Q: What does DD-r2SCAN give for P on O's site in monoclinic HfO2 (space group P21/c) (on the O site with 3 Hf neighbours at a mean 2.08 Å, net spin 0 μB at charge +5 and 1 μB at charge +4, in a metastable form at charge +4) (remark: it has rearranged away from the named sites; one charge is never the lowest (negative U); such values missed their lab check)?
A: The vertical luminescence energy for conduction-band electron capture, initial defect charge +5 is 1.69 eV and the E_abs for electron photoemission to the conduction band from q = +4 (vertical) is 5.73 eV.